Compound; Space group; System; Theory; Result
Mn-Ir-Pt compound Mn6IrPt; P-6m2, hexagonal; under biaxial strain of +1% in the (0001) plane; GGA-PBE; "N(EF) 0.795 states/eV per atom; E(ε) − E(0) 4.044 meV per atom; mean in-plane stress σ∥ (positive = tensile) 5.330 GPa"
barium titanium tin oxide (Ba2TiSnO6); P4/mmm, tetragonal; under biaxial strain of +1% in the (001) plane; r²SCAN; "lattice parameter a 4.115 Å; lattice parameter c 8.061 Å; density 6.535 g/cm3; average nearest-neighbor distance 2.180 Å; shortest O–neighbor distance in the first coordination shell 1.944 Å; maximum distance from O to its first-shell neighbors 2.087 Å"